Calculated properties

Task: estimate the PET-OMAD, anharmonic (SCPH), static frequency at 300 K (on a structure that the potential relaxed and DFT didn't) result for cubic sodium bismuthide (temperature: 300).
Answer: static frequency of the lowest Γ-point optical phonon at 300 K from SCPH with a machine-learned potential 74 1/cm

Task: estimate the r2SCAN, from the Fermi surface result for tetragonal Y5Pt3 (No. 130).
Answer: mean intraband plasma frequency 2.13 eV

Task: estimate the HSE result for KAs3O4Cl2 (P1).
Answer: calculated bandgap 3.85 eV

Q: What does r²SCAN give for hexagonal ZrSb (No. 194)?
A: The ρ_calc is 6.92 g cm⁻³, the energy above the convex hull of competing phases is 17 meV per atom, the cohesive energy per atom is 4.91 eV/atom and the DOS at the Fermi level is 0.65 per eV per atom.

Q: What does r2SCAN+rVV10 give for Sr2PbSe2S (Imm2)?
A: The net magnetic moment μ is 0.00 μB/atom.

Task: estimate the r2SCAN+rVV10 result for rhombohedral CsYSe2 (No. 166).
Answer: ρ_calc 4.93 g cm⁻³, energy above the convex hull of competing phases -88 meV per atom and cohesive energy per atom 4.68 eV/atom

Q: What does r²SCAN give for tetragonal Ba2InO3Br (No. 129)?
A: The formation energy from the elements is -2.49 eV/atom.

Q: What does r2SCAN, averaged at 300 K give for orthorhombic CaTiN2 (No. 59)?
A: The average hole effective mass is 0.65 m₀.

Q: What does PBEsol, from the optical spectrum give for orthorhombic Pd3Pt5P (No. 63) (wavelength: 633, thickness: 10)?
A: The plasma frequency of the conduction electrons is 3.18 eV.

Task: estimate the r2SCAN+rVV10 result for monoclinic RuAsP (No. 14).
Answer: static k value 29.8

Task: estimate the r²SCAN result for LiBa2CuAs2 (Pmma).
Answer: ρ_calc 5.25 g cm⁻³, energy above the convex hull of competing phases 18 meV per atom and cohesive energy per atom 3.57 eV/atom

Q: What does r2SCAN+rVV10 give for orthorhombic Cd2(BF4)As (No. 19)?
A: The ρ_calc is 4.38 g cm⁻³, the energy above the convex hull of competing phases is 13 meV per atom and the cohesive energy per atom is 4.02 eV/atom.

Task: estimate the r2SCAN, of the electrons alone, at long wavelengths result for orthorhombic VO2(ClO2) (No. 36).
Answer: optical anisotropy Δn 0.686 and refractive index n 2.246

Q: What does r²SCAN give for tetragonal Ba2UO2Br2F4 (No. 139)?
A: The cell volume per atom is 21.5 A^3/atom.

Task: estimate the r²SCAN result for tetragonal LaAgO2 (No. 141).
Answer: net magnetic moment μ 0.00 μB/atom

Task: estimate the r²SCAN result for RbLiHfF6 (Pnma) (remark: without LO-TO splitting).
Answer: ω_max(Γ) 611 1/cm

Q: What does GGA-PBEsol give for cubic Lu2IrPd (No. 225)?
A: The phonon contribution to the resistivity at T = 300 K along the best-conducting axis, including spin-orbit effects is 6.74 micro-ohm cm, the ratio of the largest to the smallest principal resistivity with spin-orbit coupling (SOC) is 1, the Ziman resistivity ρe-ph at T = 77 K with spin-orbit coupling (SOC) is 1.38 micro-ohm cm, the temperature coefficient of the phonon-limited resistivity at 300 K with spin-orbit coupling is 0.34 % per K, the Drude relaxation time at 300 K with spin-orbit coupling is 23.2 fs and the plasma frequency (PBEsol+SOC) is 5.60 eV.

Task: estimate the r²SCAN result for rhombohedral TlAg2RhF6 (No. 148).
Answer: ρ_calc 6.77 g cm⁻³ and cohesive energy per atom 3.46 eV/atom

Q: What does HSE give for monoclinic Li5Sc2TaO8 (No. 5)?
A: The calculated bandgap is 5.24 eV.

Q: What does r2SCAN+rVV10 give for Sr4H4I3Br (Pmm2)?
A: The net magnetic moment μ is 0.00 μB/atom.

Task: estimate the HSE result for cubic LiTl2YF6 (No. 225).
Answer: cell volume per atom 16.1 A^3/atom

Task: estimate the r²SCAN result for CsSbO2 (C2/c).
Answer: me* 0.97 m₀

Q: What does r²SCAN give for triclinic Al(SCN)S (No. 2)?
A: The ε_inf is 4.27.

Q: What does PBEsol, Reuss's bound at 300 K give for monoclinic Yb2NiAg2Zn4 (No. 8)?
A: The PBEsol-calculated K_Reuss at 300 K is 82 GPa.